{"compound": "scheelite-type YVO4", "system": "at a pressure of 1.5 GPa", "method": "HSE06", "relative volume change [%]": -0.953}
{"compound": "C28H12F4N4O2S2", "space_group": "#2", "system": "at a pressure of 1 GPa", "method": "r2SCAN+D3(BJ)", "remark": "doubtful: two programs disagree under rVV10", "relative volume change [%]": -5.982}
{"compound": "Sc3NiZn2", "space_group": "#164", "system": "at a pressure of 3 GPa", "method": "r2SCAN", "relative volume change [%]": -2.981}
{"compound": "Y3AlTe6", "space_group": "#148", "system": "at a pressure of 1 GPa", "method": "HSE06", "relative volume change [%]": -2.750}
{"compound": "In2Ga5P5Sb2", "space_group": "#160", "system": "at a pressure of 1 GPa", "method": "r2SCAN", "relative volume change [%]": -1.407}
{"compound": "Sn2Ge2SSe3", "space_group": "#139", "system": "at a pressure of 1 GPa", "method": "r2SCAN", "relative volume change [%]": -1.585}
{"compound": "Na3VTe4", "space_group": "#160", "system": "at a pressure of 4.5 GPa", "method": "PBEsol", "relative volume change [%]": -14.04}
{"compound": "Ag2PbSiO4", "space_group": "#82", "system": "at a pressure of 12 GPa", "method": "HSE06", "relative volume change [%]": -10.23}
{"compound": "Ti2TaCu6", "space_group": "#191", "system": "at a pressure of 3 GPa", "method": "r2SCAN", "relative volume change [%]": -1.760}
{"compound": "InGa3BAs5", "space_group": "R3m", "system": "at 8 GPa", "method": "r2SCAN", "relative volume change [%]": -8.522}
{"compound": "MgAl2SnO6", "space_group": "P-3m1", "system": "at 3 GPa", "method": "HSE06+D3", "relative volume change [%]": -4.428}
{"compound": "TaCrW2C3", "space_group": "#160", "system": "at a pressure of 3 GPa", "method": "r2SCAN", "relative volume change [%]": -0.917}
{"compound": "Mg2LaTaO6", "space_group": "#148", "system": "at a pressure of 7.5 GPa", "method": "r2SCAN", "relative volume change [%]": -4.153}
{"compound": "Y3Ta2N5O2", "space_group": "#139", "system": "at a pressure of 10 GPa", "method": "HSE06", "relative volume change [%]": -4.058}
{"compound": "MgCuZn2O4", "space_group": "#121", "system": "at a pressure of 4 GPa", "method": "r2SCAN", "relative volume change [%]": -2.639}
{"compound": "Pd2CuSn", "space_group": "#123", "system": "at a pressure of 2 GPa", "method": "r2SCAN", "relative volume change [%]": -1.228}